Simulation summary

1. TiRuSi (space group Pnma), Nb substituting for Ti, 1 in 8: HSE06 density of states N(E) averaged over approximately E_F ± 0.4 eV 0.287 states/eV per atom
2. IrPt2CuAl8 (space group C222), neutral Pt vacancy (next to 8 Al and 2 Cu), 36-atom cell: HSE06 density of states N(E) averaged over approximately E_F ± 0.4 eV 0.341 states/eV per atom
3. ZrNbTe₄ (space group C2/m, No. 12), neutral Te on the Nb site, 36-atom cell: HSE03 density of states N(E) averaged over approximately E_F ± 0.4 eV 0.405 states/eV per atom
4. Ta₄AuC₃ (space group P6₃/mmc, No. 194), B-for-C substitution (site 2 of 2), 16.7% B: r2SCAN density of states N(E) averaged over approximately E_F ± 0.4 eV 0.380 states/eV per atom
5. HfTi₄C₂N₃ (space group R3m, No. 160), P-for-C substitution (next to 6 Ti), 1 in 8: r2SCAN density of states N(E) averaged over approximately E_F ± 0.4 eV 0.336 states/eV per atom
6. TiCoNi₆ (space group P4/mmm, No. 123), Cu-for-Ni substitution (site 2 of 2), 1 in 24: vdW-DF-C09 density of states N(E) averaged over approximately E_F ± 0.4 eV 1.121 states/eV per atom, DOS spin polarization near E_F -54.05 %, total spin moment per cell 13.08 Bohr magnetons, largest local magnetic moment (spin contribution) 1.711 Bohr magnetons
7. Sc₂AlSi₂ (space group P4/mbm, No. 127): rSCAN density of states N(E) averaged over approximately E_F ± 0.4 eV 0.350 states/eV per atom
8. SnGe11 (space group C222), Ga substituting for Sn, 1 in 4: r2SCAN density of states N(E) averaged over approximately E_F ± 0.4 eV 0.103 states/eV per atom
9. FeCo2Ge2 (space group Pmma): LDA density of states N(E) averaged over approximately E_F ± 0.4 eV 0.949 states/eV per atom, DOS spin polarization near E_F -33.48 %, largest local magnetic moment (spin contribution) 2.083 Bohr magnetons
10. Ta₃W (space group P4/mmm, No. 123): optB88-vdW density of states N(E) averaged over approximately E_F ± 0.4 eV 1.095 states/eV per atom
11. Ti2NbIn (space group Fm-3m), Mn substituting for Ti, 1 in 16: PBEsol density of states N(E) averaged over approximately E_F ± 0.4 eV 0.958 states/eV per atom, DOS spin polarization near E_F 1.77 %, total spin moment per cell 2.139 Bohr magnetons, largest local magnetic moment (spin contribution) 2.352 Bohr magnetons
12. MgSc₂TaN₄ (space group P2/m, No. 10): HISS density of states N(E) averaged over approximately E_F ± 0.4 eV 0.123 states/eV per atom
13. Pd2SeS3 (space group P21), Te substituting for Se, 1 in 4: r2SCAN+rVV10 density of states N(E) averaged over approximately E_F ± 0.4 eV 0.134 states/eV per atom
14. Sn3SiGe4 (space group Amm2), neutral Ge-on-Si antisite, 32-atom cell: LDA density of states N(E) averaged over approximately E_F ± 0.4 eV 0.101 states/eV per atom
15. RhIrAl4 (space group P4/mmm): vdW-DF2 density of states N(E) averaged over approximately E_F ± 0.4 eV 0.332 states/eV per atom
16. Au₃InBi (space group P3m1, No. 156): WC density of states N(E) averaged over approximately E_F ± 0.4 eV 0.352 states/eV per atom